Simulation summary

amorphous In-Ga-Zn oxide (In:Ga:Zn = 3:1:2), 12 Ga atoms, defect-free, quenched sample 1 | r2SCAN (remark: not checked against measurements; a learned potential made the glass) | standard deviation of the initial-state Ga 1s core-level shift across atoms 0.24 eV | lowest initial-state Ga 1s BE shift relative to the site average -0.44 eV | highest initial-state Ga 1s binding energy minus the mean for the same atoms 0.36 eV